Crystal  Space group  Theory  Result
Fr2RbCmCl6  No. 225  r2SCAN+rVV10  me* (DOS) 17 m_0; conduction-band effective DOS at 300 K 1.7e+21 cm⁻³; energy offset of the next same-spin conduction band 0.15 eV; separation between the spin-up and spin-down conduction band minima 0.51 eV; hole effective mass mp* 4.6 m_0; valence-band density-of-states effective mass 6.4 m_0
Ag3CuBa2Sb4  No. 115  r2SCAN+rVV10  interband contribution to ε2 at 0.5 eV 27; interband contribution to ε2 at 0.75 eV 18; interband contribution to ε2 at 1 eV 7.9; interband contribution to ε2 at 1.25 eV 4.5; interband contribution to ε2 at 1.5 eV 3.3; interband contribution to ε2 at 2 eV 10
CsLuHgTe3  Cmcm  r2SCAN+rVV10  mean atoms-in-molecules (AIM) charge on Cs 0.78 e; mean atoms-in-molecules (AIM) charge on Lu 1.84 e; mean atoms-in-molecules (AIM) charge on Hg 0.02 e; mean atoms-in-molecules (AIM) charge on Te -0.88 e
Tl5SbS4Cl2  No. 38  r2SCAN+rVV10 shifted to the HSE06 gap  static index of refraction (electronic only) 2.52; high-frequency dielectric constant ε∞ 6.37; 589 nm refractive index 2.92; birefringence Δn at long wavelengths 0.281; double refraction for 589 nm light 0.762; threshold energy for direct absorption of 1 per micrometer 2.26 eV